Simulation summary

1. Sc2AlInGa2N6 [C2]: LDA energy relative to the composition-weighted average of Sc2AlIn3N6 and Sc2AlGa3N6 in their C2/m forms 23.29 meV per atom